First-principles data

formula  symmetry  system  method  remark  result  observed
Ba2N  R-3m  at 2 GPa  rSCAN  -  density of states within about 0.2 eV of the Fermi level 0.592 states/eV per atom; mean Fermi velocity 2.914 10⁵ m/s  -
layered perovskite Sr2RuO4  -  -0.8% (001) biaxial strain  revPBE  -  density of states within about 0.2 eV of the Fermi level 0.480 states/eV per atom; largest spin moment on one atom 0.014 μB  -
Ni2Ge3  P-3m1  -  GGA-PBEsol  -  density of states within about 0.2 eV of the Fermi level 0.510 states/eV per atom; Drude plasma energy (mean over directions) 5.687 eV; Drude plasma energy (in the basal plane) 5.405 eV; Drude plasma energy (along c) 6.212 eV; resistivity times mean free path, ρλ (mean over directions) 9.898 10⁻¹⁶ Ω m²; resistivity times mean free path, ρλ (in the basal plane) 10.89 10⁻¹⁶ Ω m²  -
V6GaGe  Pm-3  +2% (001) biaxial strain  GGA-PBEsol  -  density of states within about 0.2 eV of the Fermi level 1.513 states/eV per atom; largest spin moment on one atom 0.000 μB; energy relative to the unstrained cell 5.334 meV/atom; mean in-plane stress, positive in tension 4.514 GPa  -
W2HfCN2  I4/mmm  -  LAK  -  density of states within about 0.2 eV of the Fermi level 0.361 states/eV per atom  -
Te  Pmc2_1  -  LDA  -  density of states within about 0.2 eV of the Fermi level 0.554 states/eV per atom; mean Fermi velocity 11.08 10⁵ m/s  -
MoReTe4  P-6m2  P = 4.5 GPa  LDA  -  density of states within about 0.2 eV of the Fermi level 0.561 states/eV per atom; largest spin moment on one atom 0.000 μB  -
WReSe4  P-6m2  -  PBE+D3(BJ)  -  density of states within about 0.2 eV of the Fermi level 0.560 states/eV per atom; spin polarisation near the Fermi level 8.41 %; largest spin moment on one atom 0.250 μB  -
HfTiSi2  P21/m  -  GGA-PBEsol  -  density of states within about 0.2 eV of the Fermi level 0.274 states/eV per atom  -
WO2Cl  P4/mmm  +1.6% (001) biaxial strain  r²SCAN  doubtful  density of states within about 0.2 eV of the Fermi level 0.314 states/eV per atom  -
cubic SrRuO3  Pm-3m  -  LDA  doubtful  density of states within about 0.2 eV of the Fermi level 0.775 states/eV per atom; largest spin moment on one atom 0.629 μB  SrRuO3 (perovskite, Pnma): ordered moment = 1.4 μB (for Ru, neutron diffraction)
AgAlO2  I4mm  P = 8 GPa  PBE+D3(BJ)  -  density of states within about 0.2 eV of the Fermi level 0.215 states/eV per atom; mean Fermi velocity 3.285 10⁵ m/s  -